{"compound": "C6H8N2O2", "space_group": "P21/c", "system": "at 3 GPa", "method": "HSE06+D3(BJ)", "calculated E_gap [eV]": 3.04}
{"compound": "Bi2S2Se", "space_group": "R3m", "method": "GW (G0W0@r2SCAN)", "calculated E_gap [eV]": 0.89}